First-principles data

Within DFT-PBE, NaMnSnS4 (P2/m, monoclinic) is found to have a net spin moment of 0.53 μB/atom.

Within DFT (r2SCAN), Fe8Ga3Al (Imm2, orthorhombic) is found to have a net spin moment of 1.69 μB/atom.

Within r²SCAN+U+rVV10, Ca3Fe2O5Cl2 (I4/mmm, tetragonal) is found to have a net spin moment of 0.00 μB/atom.

Li5GeN3 (Imm2) was studied in DFT (r2SCAN), where its net spin moment equals 0.00 μB/atom.